rhombohedral Zn2Fe3RhO8 (R-3m) by r2SCAN+U => electron density of states mass 5.4 m_e, effective density of conduction states at 300 K 3.2e+20 per cm³, distance to the next conduction band of its spin 0.00 eV, hole mass 5.4 m_e, hole density of states mass 14 m_e, effective density of valence states at 300 K 1.4e+21 per cm³
cubic Ta2WFe (Fm-3m) by r2SCAN with spin–orbit coupling => magnetic anisotropy constant -2.82 MJ/m³, magnetic anisotropy energy -1.1 meV per magnetic atom